Computed values

With HSEsol, we obtain for TiAlLiO$_{4}$ (Imma, orthorhombic) a magnetic moment of 0.00 μB per atom.